Simulation summary

Task: estimate the r2SCAN+rVV10 with HSE06 band edges result for the hexagonal K3Bi(10-11)/tetragonal K2HgO2(101) heterointerface (remark: this method missed its lab check).
Answer: conduction band discontinuity ΔE_c (positive if higher in K3Bi) -0.03 eV

Q: What does r2SCAN with HSE06 band edges give for a substitutional iron impurity at the calcium site in Ca5 O6 Sr1 in C2/m, No. 12 (Wyckoff position 4h (0, 0.17, 0.5))?
A: The classical barrier for nonradiative hole capture in charge state 0 is 0.64 eV.